DFT results

Formula; Space group; Method; Result
Y2Co2Ga; Immm; r²SCAN; density of states within about 0.4 eV of the Fermi energy 0.829 states/eV per atom
Be₂Si₂P₃As; C2, monoclinic; r²SCAN; electron band mass 0.34 mₑ
Hf2InN; P63/mmc; PBEsol; "C33 255.6 GPa; C44 103.0 GPa; polycrystalline Poisson's ratio ν (Hill average) 0.245; longitudinal acoustic velocity (polycrystalline average) 4.827 km/s; isotropic aggregate V_S 2.805 km/s; Θ_D (elastic) 364.6 K"
Cd2HgZnTe2SeS; Pmm2; HSE06; calculated band gap 1.0 eV